| compound | symmetry | theory | theoretical band gap Eg [eV] |
|---|---|---|---|
| AuC2Rb | P42/mmc, No. 131 | AM05 | 2.10 |